Formula & Space group & Theory & Result & measured \\
\hline
MnFeGe & P$\bar{3}$m1 & DFT (r2SCAN) & density 7.74 g/cm³; energy above competing phases 97 meV/atom; cohesive energy 3.98 eV/atom; states at Fermi level 0.57 per eV per atom & - \\
Bi$_{2}$MgTe$_{4}$ & R$\bar{3}$m & r2SCAN+rVV10 & density 6.94 g/cm³; energy above competing phases 9 meV/atom; cohesive energy 2.89 eV/atom & - \\
U$_{2}$RuC$_{2}$ & I4/mmm & DFT (r2SCAN) & density 13.40 g/cm³; energy above competing phases -41 meV/atom; cohesive energy 6.82 eV/atom; states at Fermi level 0.43 per eV per atom & - \\
Bi$_{4}$GeTe$_{7}$ & P$\bar{3}$m1 & r2SCAN+rVV10 & density 7.44 g/cm³; energy above competing phases 11 meV/atom; cohesive energy 2.87 eV/atom & density 7.638 g/cm³ (trigonal, calculated from X-ray cell) \\
Cd2Sb2AsI & C2/c & r2SCAN+rVV10 & density 6.06 g/cm³; energy above competing phases 10 meV/atom; cohesive energy 2.35 eV/atom & - \\
Rb$_{2}$PdO$_{2}$ & Immm & DFT (r2SCAN) & density 5.74 g/cm³; energy above competing phases -51 meV/atom; cohesive energy 3.37 eV/atom & - \\
LaNiCl & P$\bar{3}$m1 & r2SCAN+rVV10 & density 5.22 g/cm³; energy above competing phases 46 meV/atom; cohesive energy 4.88 eV/atom & - \\
RbHoTe$_{4}$ & P4/nbm & r2SCAN+U & density 5.90 g/cm³; energy above competing phases 1 meV/atom & - \\
TiNb$_{2}$C$_{3}$ & C2/m & DFT (r2SCAN) & density 6.85 g/cm³; energy above competing phases -2 meV/atom; cohesive energy 7.50 eV/atom; states at Fermi level 0.31 per eV per atom & - \\
SrAu$_{2}$GeS$_{4}$ & I222 & r2SCAN+rVV10 & density 6.00 g/cm³; energy above competing phases 25 meV/atom; cohesive energy 4.04 eV/atom & - \\
Tl2AlF5 & P4/mmm & DFT (r2SCAN) & density 6.06 g/cm³; energy above competing phases 12 meV/atom; cohesive energy 4.44 eV/atom & - \\
ordered Hf$_{0.5}$Ti$_{0.5}$O$_{2}$ & P2$_{1}$2$_{1}$2 & DFT (r2SCAN) & density 7.15 g/cm³; energy above competing phases 44 meV/atom; cohesive energy 7.25 eV/atom & Hf0.5Ti0.5O2 (Pbcn): density 7.21 g/cm³ \\
GaVSe$_{2}$O$_{8}$ & P2$_{1}$/c & r2SCAN+U+rVV10 & density 4.44 g/cm³; energy above competing phases 6 meV/atom & - \\
MoMn3B4 & Pmm2 & DFT (r2SCAN) & density 7.01 g/cm³; energy above competing phases 18 meV/atom; cohesive energy 5.48 eV/atom; states at Fermi level 0.28 per eV per atom & - \\
NiCu$_{7}$ & Fm$\bar{3}$m & DFT (r2SCAN) & density 9.31 g/cm³; energy above competing phases 6 meV/atom; cohesive energy 3.98 eV/atom; states at Fermi level 0.30 per eV per atom & - \\
Ni$_{5}$O$_{8}$ & R$\bar{3}$m & r2SCAN+U & density 5.25 g/cm³; energy above competing phases 59 meV/atom & - \\